Computed values

When a two-dimensional (2D) nanosheet of BiSbI₂Br₄ is calculated with GGA-PBEsol (remark: doubtful: the cell and its end members may not have kept one structure), the energy of mixing from BiSbI6 and BiSbBr6 as such sheets is 1.829 meV/atom. When a two-dimensional (2D) nanosheet of BiSbI₅Br is calculated with GGA-PBE (remark: doubtful: the cell and its end members may not have kept one structure), the energy of mixing from BiSbI6 and BiSbBr6 as such sheets is 1.256 meV/atom.